Calculated properties

| formula | case | method | remark | result |
|---|---|---|---|---|
| bimolecular gas-phase abstraction step CH₃ + W(CH₃)₆ → CH₄ + W(CH₂)(CH₃)₅ | - | PW6B95-D3(BJ)//ωB97X-D3(BJ) | the same calculation in ωB97M-V missed its lab check on transition metals' reaction enthalpies; a species has a lower, rearranged form | H(products) − H(reactants) at 298 K -38.7 kJ mol⁻¹ |
| gas-phase reaction of the N,N'-dimethylacetamidinate complex Ir(Me-amd)(CO)₂ with HI to form IrI(CO)₂ and N,N'-dimethylacetamidine | HMe-amd: N,N'-dimethylacetamidine, Me-amd: N,N'-dimethylacetamidinate | r²SCAN-D4//ωB97X-D3(BJ) | the same calculation in ωB97M-V missed its lab check on transition metals' reaction enthalpies | H(products) − H(reactants) at 298 K 43.4 kJ mol⁻¹ |
| the gas-phase abstraction SnCl4 + GeH3 → SnCl3 + GeH3Cl | - | PBE0-D3(BJ)//ωB97X-D3(BJ) | - | H(products) − H(reactants) at 298 K -65.7 kJ mol⁻¹ |
| gas-phase abstraction SiH(N(CH3)2)3 + Cl → SiH(N(CH2)(CH3))(N(CH3)2)2 + HCl | - | ωB97M-V//ωB97X-D3(BJ) | - | H(products) − H(reactants) at 298 K -52.7 kJ mol⁻¹; reaction Gibbs free energy (T = 100 °C, p = 1 bar) -65.7 kJ mol⁻¹; reaction Gibbs free energy (T = 200 °C, p = 1 bar) -69.6 kJ mol⁻¹; reaction Gibbs free energy (T = 300 °C, p = 1 bar) -73.5 kJ mol⁻¹; reaction Gibbs free energy (T = 400 °C, p = 1 bar) -77.5 kJ mol⁻¹ |
| gas-phase conversion of WO(NH₂)₂F₂ to WO(NH₂)₃F via protonolysis by NH₃ with release of HF | - | ωB97M-V//ωB97X-D3(BJ) | this method missed its lab check on transition metals' reaction enthalpies | H(products) − H(reactants) at 298 K 43.3 kJ mol⁻¹; reaction Gibbs free energy (T = 100 °C, p = 1 bar) 49.3 kJ mol⁻¹; reaction Gibbs free energy (T = 200 °C, p = 1 bar) 50.5 kJ mol⁻¹; reaction Gibbs free energy (T = 300 °C, p = 1 bar) 51.4 kJ mol⁻¹; reaction Gibbs free energy (T = 400 °C, p = 1 bar) 52.1 kJ mol⁻¹ |
| gas-phase conversion of SiHCl(OCH₃)₂ to SiH(OCH₃)₃ via protonolysis by CH₃OH with release of HCl | - | ωB97M-V//ωB97X-D3(BJ) | - | H(products) − H(reactants) at 298 K -9.3 kJ mol⁻¹; reaction Gibbs free energy (T = 100 °C, p = 1 bar) -2.7 kJ mol⁻¹; reaction Gibbs free energy (T = 200 °C, p = 1 bar) -0.3 kJ mol⁻¹; reaction Gibbs free energy (T = 300 °C, p = 1 bar) 2.1 kJ mol⁻¹; reaction Gibbs free energy (T = 400 °C, p = 1 bar) 4.4 kJ mol⁻¹ |
| gas-phase conversion of Nb(CH₃)₃Cl₂ to Nb(CH₃O)(CH₃)₂Cl₂ via protonolysis by CH₃OH with release of CH₄ | - | r²SCAN-D4//ωB97X-D3(BJ) | the same calculation in ωB97M-V missed its lab check on transition metals' reaction enthalpies | H(products) − H(reactants) at 298 K -179.4 kJ mol⁻¹ |
| metathesis reaction TiHI₃ + AlH₃ → TiH₂I₂ + AlH₂I in the gas phase | - | CCSD(T)//ωB97X-D3(BJ) | not checked against measurements | H(products) − H(reactants) at 298 K 51.4 kJ mol⁻¹ |
| the gas-phase oxidative addition CuCp + HCl → CuHCpCl | - | PW6B95-D3(BJ)//ωB97X-D3(BJ) | the same calculation in ωB97M-V missed its lab check on transition metals' reaction enthalpies; a species has a lower, rearranged form; the path may end in a higher isomer of the product; a species is a high-lying triplet, not what would really form | H(products) − H(reactants) at 298 K 83.9 kJ mol⁻¹ |
| gas-phase conversion of AlCl₃ to AlBrCl₂ via protonolysis by HBr with release of HCl | - | r²SCAN-D4//ωB97X-D3(BJ) | - | H(products) − H(reactants) at 298 K 2.4 kJ mol⁻¹ |
| vapor-phase SiF₂ insertion into a bond of RuOF₄ producing RuO(SiF₃)F₃ | - | ωB97M-V//ωB97X-D3(BJ) | this method missed its lab check on transition metals' reaction enthalpies; a species has a lower, rearranged form | H(products) − H(reactants) at 298 K -352.1 kJ mol⁻¹; reaction Gibbs free energy (T = 100 °C, p = 1 bar) -294.0 kJ mol⁻¹; reaction Gibbs free energy (T = 200 °C, p = 1 bar) -277.7 kJ mol⁻¹; reaction Gibbs free energy (T = 300 °C, p = 1 bar) -261.5 kJ mol⁻¹; reaction Gibbs free energy (T = 400 °C, p = 1 bar) -245.3 kJ mol⁻¹ |
| the gas-phase ligand exchange PtF6 + SiH2I2 → PtF5I + SiH2FI | - | r²SCAN-D4//ωB97X-D3(BJ) | not checked against measurements; strong spin-orbit coupling is left out | H(products) − H(reactants) at 298 K -204.6 kJ mol⁻¹ |